First-principles data

1. Ir(111), with a quarter layer of O in fcc hollows (2×2), surface Ir atom (bonded to 9 Ir, and to Cl of the adsorbate; 1.2 Å below the adsorbate-free surface's top heavy atom; one of 3 alike) beside reacted Si2Cl6 (split into Cl2Si (on Ir and O), Cl3OSi (with O from the slab, on Ir) and Cl (on Ir)), coverage 0.98 per nm²: PBEsol ΔSCF on r2SCAN+rVV10 geometries (remark: its lab check passed, but had no case like this; other products may be lower) Ir 4f7/2 core-electron binding energy (CEBE) from E_F on a scale anchored to one measured line 60.51 eV, ΔE_B(Ir 4f7/2) relative to the substrate line -0.30 eV